DFT results

monoclinic CaGe3Cl8 (No. 8)
functional: r²SCAN+rVV10
mean electron mass: 0.44 m_e

monoclinic Ca2Cu2Al3 (No. 12)
functional: r2SCAN
energy of formation: -0.3 eV/atom

hexagonal ordered ScAs0.5P0.5 (No. 194)
functional: r2SCAN
permittivity at 633 nm (ε1): 9.5
permittivity at 633 nm (ε2): 13

monoclinic CaAu(SeO3)2 (No. 15)
functional: r2SCAN
bulk modulus: 52 GPa

triclinic Cr2Ni9Ir (No. 2)
functional: r2SCAN
resistivity times mean free path along worst axis: 16.4 ×10⁻¹⁶ Ω m²
spin polarisation of current: 9 %

tetragonal Ni5Zn2Si (No. 139)
functional: r2SCAN
energy of formation: -0.3 eV/atom

triclinic C22H24N2O6 (No. 2)
functional: r²SCAN+rVV10
elastic constant (C24): -1.8 GPa
elastic constant (C25): -0.1 GPa
elastic constant (C26): -0.6 GPa
elastic constant (C34): 6.6 GPa
elastic constant (C35): 4.5 GPa
elastic constant (C36): 2.0 GPa

monoclinic BaPd2Si2 (No. 15)
functional: r2SCAN
nearest neighbours (Pd–Si): 2.37 Å
nearest neighbours (Ba–Si): 3.37 Å